1. densified a-SiO2, one H2 molecule: transition-state theory on r2SCAN+rVV10 (remark: not checked against measurements; the glass is a bond-switching model; uncertain by an order of magnitude or more; a real film may be far more permeable) log10 of the permeability in mol/(m s Pa) (dilute gas, 25 °C, median over 5 cells) -27.0, log10 of the permeability in mol/(m s Pa) (dilute gas, 200 °C, median over 5 cells) -21.9, log10 of the permeability in mol/(m s Pa) (dilute gas, 400 °C, median over 5 cells) -19.2, log10 of the permeability in mol/(m s Pa) (dilute gas, 900 °C, median over 5 cells) -16.5